Calculated properties

[DFT (r2SCAN)] triclinic Co2 Ni1 Pd1 Si4 [P1, #1], (1,1) superlattice: formation enthalpy = -0.37 eV per atom
[DFT (r2SCAN)] monoclinic C1 Hf2 N2 Zr2 [P2, #3], (2,2) superlattice: average distance from Hf to its 4 nearest neighbors = 2.262 Å, average distance from Zr to its 4 nearest neighbors = 2.307 Å
[DFT (LDA)] hexagonal C1 Mg1 Mo1 Ti1 [P6_3mc, #186] (remark: doubtful: it includes the strain energy of another functional's geometry): formation enthalpy = -0.32 eV per atom
[PET-OMat-S (machine-learned potential)] orthorhombic Al4 Co6 Fe1 Ni1 [Pmmm, #47], (1,1) superlattice: G_VRH = 91.21 GPa, Young's modulus E in the Hill approximation = 233.6 GPa, νH = 0.280, longitudinal sound velocity vl (polycrystalline) = 6.564 km/s, transverse acoustic velocity vT in polycrystalline form = 3.626 km/s, θD^el = 533.1 K
[DFT-PBEsol] CrCo2In Heusler alloy: mean atomic volume = 12.7 Å^3/atom
[HISS] orthorhombic Ag1 Au1 [Pmma, #51], (1,1) superlattice: mean atomic volume = 17.6 Å^3/atom
[PET-OMAD-S+D3(BJ) (machine-learned potential)] tetragonal Ca1 Mg1 P4 Pb2 [I-4, #82], (1,1) superlattice: G_VRH = 9.33 GPa, Young's modulus E in the Hill approximation = 26.32 GPa, maximum phonon frequency at Γ (simulation cell) = 329.4 cm-1, νH = 0.411, longitudinal sound velocity vl (polycrystalline) = 3.668 km/s, transverse acoustic velocity vT in polycrystalline form = 1.425 km/s
[LAK] ZrPdGa [P63/mmc]: mean atomic volume = 17.9 Å^3/atom
[DFT (r2SCAN)] Ti2CO [P4/mmm]: lattice parameter a = 3.036 Å, c = 4.295 Å, mass density = 5.191 g/cc, mean distance to the closest neighbouring atom = 2.147 Å, average distance from C to its 6 nearest neighbors = 2.147 Å
[DFT (LDA)] tetragonal Au2 Ta5 V1 [P-4m2, #115]: mean density of states in a window of roughly ±0.4 eV centred on EF = 1.174 states/eV per atom, spin polarization around the Fermi energy = 4.05 %, highest spin magnetic moment among all atomic sites = 0.524 μ_B
[DFT (LDA)] CuAl2-type Ta2Ni [I4/mcm]: mean density of states in a window of roughly ±0.4 eV centred on EF = 0.941 states/eV per atom
[DFT (r2SCAN)] rhombohedral C1 P1 Y10 [R-3m, #166], (1,1) superlattice: mean density of states in a window of roughly ±0.4 eV centred on EF = 1.205 states/eV per atom
[DFT (r2SCAN)] orthorhombic Ge1 Lu1 [Cmcm, #63]: formation enthalpy = -0.89 eV per atom
[HSEsol] tetragonal Mn1 Rh1 Zn2 [P4/mmm, #123]: magnetic moment per atom = 1.10 μB per atom
[DFT (r2SCAN)] trigonal C3 Hf2 Y1 [P-3m1, #164]: formation enthalpy = -0.84 eV per atom
[HSE06+D3] Ni1 O2, 2D slab, two monolayers stacked with a 180° twist, oxygen above oxygen: calculated minimum direct energy gap = 3.020 eV, adhesion energy between the two layers = 0.194 J/m2
[PET-OMat-S (machine-learned potential)] trigonal Nb5 Ta1 [P-3m1, #164]: formation enthalpy = 0.00 eV per atom
[DFT-PBEsol] HfTiO [P2/m], 1 + 1 superlattice: formation enthalpy = -1.84 eV per atom
[TM] Cd3MgSe2S2 [R3m], 4 + 4 superlattice: calculated VBM–CBM gap = 0.93 eV
[DFT (r2SCAN)] tetragonal Ga1 Sc1 Ti1 [P4/nmm, #129]: mean density of states in a window of roughly ±0.4 eV centred on EF = 0.810 states/eV per atom, spin polarization around the Fermi energy = -0.05 %, highest spin magnetic moment among all atomic sites = 0.722 μ_B
[DFT (r2SCAN)] GdZn2Si2 [I4/mmm] (remark: doubtful: it includes the strain energy of another functional's geometry): formation enthalpy = -0.36 eV per atom
[DFT (r2SCAN)] rhombohedral Co1 Hf1 Ni1 Si3 [R3m, #160]: mean density of states in a window of roughly ±0.4 eV centred on EF = 0.353 states/eV per atom
[DFT (r2SCAN)] La2C2N4BrCl [Pm], 1 + 1 superlattice (remark: doubtful): harmonic mean of the directional hole effective masses = 5.073 m_e
[PBEsol+DMFT] cubic Ti3 Zn1 [Pm-3m, #221]: max. long-lived d moment (PM state) = 0.264 μ_B, highest instantaneous on-site magnetic moment of the d electrons = 1.719 μ_B, quasiparticle mass renormalization = 1.285